How well do first-principles methods describe half-Heusler TiRhSb?

Lattice constant a: calculated: r2SCAN meta-GGA 6.105 Å; DFT (PBEsol) 6.067 Å | measured: 6.088 Å (MgAgAs type)